{"compound": "KNiO6I", "space_group": "P312", "system": "+2.4% uniaxial strain along [0001]", "method": "vdW-DF-C09", "remark": "doubtful", "direction-averaged hole mass mh (harmonic mean) [m0]": 4.211}